DFT results

Crystal  Case  Theory  Remark  Electronic energy of the reactant complex relative to the isolated reactants [kJ mol⁻¹]  ΔE_elec of TS1 (Si-O formation) vs. separated reactants [kJ mol⁻¹]  E_elec rel. to isolated reactants (INT, adduct) [kJ mol⁻¹]  Relative electronic energy of TS2 (Si–F scission with 2 H transfers, separated reactants = 0) [kJ mol⁻¹]  Relative electronic energy of the product complex (separated reactants set to zero) [kJ mol⁻¹]
aqueous cleavage of the Si-F bond of Si(OSiH3)3-F (a cluster model of fluorinated SiO2) by acid hydrolysis with H3O⁺  associative pathway, 3 additional explicit waters, etchant concentration 1 mol/L  ωB97M-V/SMD//B3LYP-D4  this method missed its lab check; probably too high, as the hydronium must stay beside the bond  -26.2  4.1  -6.3  41.1  3.8